| Compound | Symmetry | System | Functional | Result |
|---|---|---|---|---|
| hexagonal CaZn3Cu2 | P6/mmm, #191 | - | DFT-PBEsol | average volume per atom 16 A^3/atom |
| monoclinic BiSb5Te9 | Cm, #8 | 2D sheet, 2 layers | r2SCAN+D3(BJ) | cleaving energy 0.3 J/m² |
| monoclinic Mo4S3Se3Te2 | Pm, #6 | neutral point defect Vac_Se (site 2 of 3), 24-atom cell, from the pure elements | PBE+D3(BJ) | formation energy E_f 3.1 eV |
| H-phase Ti2AlC | - | - | PW91 | density of states N(E) averaged over approximately E_F ± 0.4 eV 0.387 states/eV per atom |
| orthorhombic PtSi | Pnma | (001) surface, 5.9 Å film | DFT-PBEsol | average nearest-neighbor distance 2.406 Å; slab thickness between the outermost nuclei 4.868 Å; separation of the closest pair of atoms 2.382 Å |
| tetragonal K4OI2 | I4/mmm, #139 | (100) facet, 8.0 Å film | MACE-MPA-0 (machine-learned potential) | surface energy per unit area 0.2 J/m² |
| trigonal TiMo3C2N2 | P-3m1, #164 | - | revTPSS | density of states N(E) averaged over approximately E_F ± 0.4 eV 0.323 states/eV per atom |
| monoclinic Sb4Ga2Se6Te3 | Cm, #8 | 2D sheet, 1 layer | PBE+D3(BJ) | direction-averaged hole mass m_h (harmonic mean) 0.525 m_e |